lanthanum-doped wurtzite Zn0.67Mg0.33O (8.33% of the cation sites) with 4.17% compensating cation vacancies, zero stress, one Zn26Mg16La4O48 special quasirandom structure (SQS) by r2SCAN+rVV10 -> mean Born effective charge of O (perpendicular to c) -2.03 e, mean Born effective charge of O (along c) -2.13 e
tin-doped wurtzite Zn0.67Mg0.33O (2.08% of the cation sites) with 2.08% compensating cation vacancies, zero stress, one Zn30Mg16SnO48 special quasirandom structure (SQS) by r2SCAN+rVV10 -> mean Born effective charge of O (perpendicular to c) -1.96 e, mean Born effective charge of O (along c) -2.04 e
wurtzite ZnO with Li on 8.33% of the cation sites and In on 8.33% of the cation sites, stress-free, one quasi-random Zn40Li4In4O48 cell by r2SCAN+rVV10 -> mean Born effective charge of O (perpendicular to c) -2.07 e, mean Born effective charge of O (along c) -2.11 e
wurtzite GaN with Be on 2.08% of the cation sites and O on 2.08% of the anion sites, stress-free, one quasi-random Ga47BeN47O cell by r2SCAN+rVV10 -> mean Born effective charge of O (perpendicular to c) -2.46 e, mean Born effective charge of O (along c) -2.75 e
wurtzite AlN with Ca on 4.17% of the cation sites and O on 4.17% of the anion sites, stress-free, one quasi-random Al46Ca2N46O2 cell by r2SCAN+rVV10 -> mean Born effective charge of O (perpendicular to c) -2.18 e, mean Born effective charge of O (along c) -2.46 e
wurtzite Al0.75Sc0.25N with oxygen substituted on 6.25% of anion sites and a compensating cation-vacancy concentration of 2.08% of cation sites, (0001) film, -2% biaxial strain, one Al35Sc12N45O3 SQS by r2SCAN+rVV10 -> mean Born effective charge of O (perpendicular to c) -2.03 e, mean Born effective charge of O (along c) -2.80 e
wurtzite AlN co-doped with Be on 4.17% of cation sites and O on 4.17% of anion sites, zero stress, one Al46Be2N46O2 special quasirandom structure (SQS) by r2SCAN+rVV10 -> mean Born effective charge of O (perpendicular to c) -2.20 e, mean Born effective charge of O (along c) -2.45 e
wurtzite ZnO co-doped with Li (4.17% of cation sites) and Sc (4.17% of cation sites), zero stress, one Zn44Li2Sc2O48 special quasirandom structure (SQS) by r2SCAN+rVV10 -> mean Born effective charge of O (perpendicular to c) -2.07 e, mean Born effective charge of O (along c) -2.13 e
wurtzite ZnO with Li on 25% of the cation sites and Al on 25% of the cation sites, stress-free, one quasi-random Zn24Li12Al12O48 cell by r2SCAN+rVV10 -> mean Born effective charge of O (perpendicular to c) -1.90 e, mean Born effective charge of O (along c) -1.97 e